Calculated properties

ordered Ta$_{0.5}$Nb$_{0.5}$SiC$_{2}$ in No. 111
functional: GGA-PBE
remark: doubtful: it includes the strain energy of another functional's geometry
mixing energy relative to NbSiC$_{2}$ and TaSiC$_{2}$ in the P$\bar{4}$m2 structure: -0.696 meV atom⁻¹